First-principles data

Calculations on CsCl-type AlRh (at 12 GPa) with GGA-PBE yield a cell volume per atom of 13 Å^3/atom.
Calculations on face-centered cubic Cd (at 8 GPa) with PBEsol+D3(BJ) yield a B_0 of 118 GPa. Measurements on Cd (P63/mmc) at ambient pressure find a bulk modulus of 46.7 GPa (300 K).
With GGA-PBEsol, we obtain for MnFePd3Ni3 [P4mm] (-0.5% biaxial strain in the (001) plane) a density of states within about 0.2 eV of the Fermi energy of 0.689 states/eV per atom, a spin polarization around the Fermi energy of -38.38 %, a max. atomic spin moment m_s of 3.627 μB, a ΔE vs. the undeformed cell of 0.562 meV atom⁻¹ and a mean in-plane normal stress in the tension-positive convention of -1.111 GPa.
Calculations on AgK5Te3 [P-62m, hexagonal] (at 0.5 GPa) with GGA-PBEsol yield a lattice parameter along the a axis of 9.254 Å, a length of lattice vector c of 4.869 Å, a density of 3.155 g/cm³, an average distance from each atom to its closest neighbor of 3.093 Å, a shortest center-to-vertex distance in the K coordination polyhedron of 3.278 Å and a longest K–X distance (X = first-shell neighbor) of 3.563 Å.